First-principles data

ordered NbS0.75Se1.25 (P3m1, #156) by r²SCAN+D3(BJ) -> density of states within about 0.4 eV of the Fermi level 0.703 states/eV per atom
ordered Cs2Cd0.5Hg0.5Br (Amm2, #38) by HSE06 hybrid DFT -> density of states within about 0.4 eV of the Fermi level 0.378 states/eV per atom, energy of mixing from Cs2HgBr and Cs2CdBr in the Cmcm structure -1.483 meV/atom
Zr4Ta3TiGe4 (I-42m) by r²SCAN+SOC -> density of states within about 0.4 eV of the Fermi level 0.490 states/eV per atom
intermetallic Rh10SnPb (C2/m, #12), -2% strain applied along the [100] axis by GGA-PBEsol -> density of states within about 0.4 eV of the Fermi level 1.218 states/eV per atom, energy relative to the unstrained cell 3.951 meV/atom, uniaxial stress, positive in tension -4.374 GPa
1T-vanadium diselenide by r2SCAN meta-GGA -> density of states within about 0.4 eV of the Fermi level 0.586 states/eV per atom, spin polarisation near the Fermi level 78.80 %, largest spin moment on one atom 1.309 μB
CrW3Sb8 (chromium tungsten antimonide) (P422, #89) by HSE06 hybrid DFT (remark: not the ground state) -> density of states within about 0.4 eV of the Fermi level 0.354 states/eV per atom, spin polarisation near the Fermi level 7.30 %, largest spin moment on one atom 4.113 μB
Nb3CN2 (Amm2) by HISS -> density of states within about 0.4 eV of the Fermi level 0.175 states/eV per atom
Ta4Nb4NiPd3 (I4mm) by HISS -> density of states within about 0.4 eV of the Fermi level 0.606 states/eV per atom, energy of mixing from TaNbPd and TaNbNi in the P4/nmm structure 12.11 meV/atom
Ca2ReNi2 (C2/m) by DFT-LDA -> density of states within about 0.4 eV of the Fermi level 0.891 states/eV per atom
SrCuBr4 (strontium copper bromide) (I4/mcm, #140) by GGA-PBEsol -> density of states within about 0.4 eV of the Fermi level 0.362 states/eV per atom, spin polarisation near the Fermi level -2.31 %, largest spin moment on one atom 0.211 μB
intermetallic Ca3YLu2Rh6 (Cmmm, #65) by vdW-DF-cx -> density of states within about 0.4 eV of the Fermi level 0.393 states/eV per atom
MnCu (P4/mmm) by r2SCAN meta-GGA (remark: doubtful: it relaxed to a cell whose proportions differ from the given one's by over 8%) -> density of states within about 0.4 eV of the Fermi level 0.409 states/eV per atom, highest zone-centre vibration of the computed cell 250.3 cm⁻¹, largest spin moment on one atom 3.925 μB
ZrMo2N3 (zirconium molybdenum nitride) (P-6m2, #187) by r2SCAN meta-GGA -> density of states within about 0.4 eV of the Fermi level 0.458 states/eV per atom
LuScHf2Ge8 (Cm) by optB88-vdW -> density of states within about 0.4 eV of the Fermi level 0.322 states/eV per atom, energy of mixing from ScHfGe4 and LuHfGe4 in the Amm2 structure 2.670 meV/atom
intermetallic ZrCo2Sn (I4/mmm, #139) by HISS -> density of states within about 0.4 eV of the Fermi level 0.307 states/eV per atom, spin polarisation near the Fermi level -45.45 %, largest spin moment on one atom 1.618 μB
NbTi5C6 (niobium titanium carbide) (P-3m1, #164), -1.5% strain applied along the [0001] axis by r²SCAN+SOC -> density of states within about 0.4 eV of the Fermi level 0.202 states/eV per atom, energy relative to the unstrained cell 3.516 meV/atom, uniaxial stress, positive in tension -7.128 GPa